Calculated properties

| compound | symmetry | system | functional | remark | result |
|---|---|---|---|---|---|
| vacancy-ordered double perovskite Rb2SnBr6 | Fm-3m | (111) surface, 19.1 Å film | PBE | - | specific surface energy 0.05 J m-2 |
| CoAl | R-3m | - | PBEsol | - | mean density of states in a window of roughly ±0.2 eV centred on EF 0.921 states/eV per atom; mean carrier speed at the Fermi energy 3.372 10⁵ m/s; spin polarization around the Fermi energy -28.75 %; highest spin magnetic moment among all atomic sites 0.657 Bohr magnetons |
| C54 TiSi2 | - | (010)-oriented surface, 6.1 Å thick | PBE | - | mean density of states in a window of roughly ±0.2 eV centred on EF 0.616 states/eV per atom |
| HfTa4C5 | C2/m | neutral V_C center (next to 6 Ta), calculated in a cell of 30 atoms | r2SCAN+rVV10 | - | mean density of states in a window of roughly ±0.4 eV centred on EF 0.277 states/eV per atom |
| In2Sn | - | film, in (001) orientation,, ~7 Å slab cut parallel to {110} of the tetragonal parent structure, with Cd occupying the outermost In sites | revPBE | - | mean density of states in a window of roughly ±0.2 eV centred on EF 0.526 states/eV per atom |
| karrooite (MgTi2O5) | - | (001)-oriented surface, 5.1 Å thick | rigid-ion Morse (force field) | - | specific surface energy 1.44 J m-2 |
| AlAs | Imm2 | (110) biaxial strain, ε∥ = -1.5% | PBEsol | - | unit cell dimension a 3.957 angstrom; cell length b 4.059 angstrom; cell parameter along the c axis 5.596 angstrom |
| PtSeTe | P3m1 | (11-20)-oriented surface, 5.9 Å thick | PBEsol | - | specific surface energy 0.86 J m-2 |
| MoSeTe | Cm | two-dimensional crystal, 3L | LDA | doubtful: it includes the strain energy of another functional's geometry | energy of cleavage 0.20 J m-2 |
| SnPtS4 | C2/m | two-dimensional crystal, number of layers: 1 | rev-vdW-DF2 | - | ionization potential (IP) 6.26 eV |
| HfZrTaSe6 | - | neutral V_Se center (next to 2 Ta and 1 Zr) in a sheet, calculated in a cell of 27 atoms | PBEsol | - | mean density of states in a window of roughly ±0.4 eV centred on EF 0.344 states/eV per atom |
| ZrS2 | - | Se_S center in a sheet, 1 out of 24 | HSE06 | doubtful | calculated largest spacing between adjacent energy levels near the Fermi level 1.842 eV |
| Cd3S2Se | P-3m1 | As substituting for S, 1 in 8 | PBEsol | - | energy of substitution 1.84 eV |
| NbSiC2 | P63mc | (10-10) surface, 13.7 Å film | r²SCAN | - | calculated VBM–CBM gap 0.00 eV |
| CrPSe4 | C2/m | two-dimensional crystal, number of layers: 1 | rev-vdW-DF2 | - | electron affinity 5.29 eV |
| HfVO4 | P-42_1m | (100)-oriented surface, 4.7 Å thick | WC | - | mean density of states in a window of roughly ±0.2 eV centred on EF 0.454 states/eV per atom; highest spin magnetic moment among all atomic sites 0.939 Bohr magnetons |